First-principles data

(110) FeCoPt2 surface in Pmmm, slab thickness = 6.5 Å by PBEsol -> theoretical bandgap energy 0.0 eV